First-principles data

anatase TiO2, vanadium dopant on a titanium site, charge -1, spin 1, about C2v symmetry, nucleus: Ti with 6 O at 1.88 to 1.99 Å, 3.75 Å from the atom with the most spin, mean of 2 alike by HSE06 hybrid DFT (remark: not checked against measurements) -> ⁴⁷Ti QCC -9.83 MHz, η 0.42